First-principles data

1. Ga dangling bond (backed by three N) with Ge in place of the Ga near the interface of SiO2 on the polar faces of GaN, 0.7 Å into the GaN from interface 1, the Ga face, (0001), of GaN against SiO2: HISS (remark: one site in one model; shallow levels aren't counted) equilibrium charge state with EF = E_VBM of GaN 2 e, q (EF at GaN CBM) 0.00 e
2. N vacancy near the Si3N4/GaN interface, polar faces of GaN, 1.5 Å into the amorphous Si3N4 from interface 1, the Ga face, (0001), of GaN against Si3N4, at a site bonded to 1 Ga + 2 Si: r2SCAN meta-GGA (remark: one site in one model; shallow levels aren't counted; the defect moves or rebonds away from this site) equilibrium charge state with EF = E_VBM of GaN 1 e, q (EF at GaN CBM) -1 e
3. interface-adjacent H interstitial in the Al2O3/GaN(0001) heterostructure, 0.8 Å into the GaN from interface 2, the N face, (000-1), of GaN against Al2O3, bonded to 1 N at charge +1, bonded to 3 Al at charge -1: TASK (remark: one site in one model; shallow levels aren't counted; its depth differs with its charge) equilibrium charge state with EF = E_VBM of GaN 1 e, q (EF at GaN CBM) -1 e
4. N dangling bond (backed by three Ga) near the interface of Al2SiO5 on GaN(0001), 1.2 Å into the GaN from interface 2, the N face, (000-1), of GaN against Al2SiO5: HISS (remark: one site in one model; shallow levels aren't counted) equilibrium charge state with EF = E_VBM of GaN 1 e, q (EF at GaN CBM) -1 e